{"formula": "C", "sg": "Fd-3m", "case": "in compression along [111], other stresses relaxed", "xc": "r²SCAN", "ΔV/V_0 at a compressive strain of 12% [%]": -10.3, "ΔV/V_0 at a compressive strain of 14% [%]": -11.8, "ΔV/V_0 at a compressive strain of 16% [%]": -13.3, "ΔV/V_0 at a compressive strain of 18% [%]": -14.7, "ΔV/V_0 at a compressive strain of 20% [%]": -15.9, "ΔV/V_0 at a compressive strain of 22% [%]": -17.0}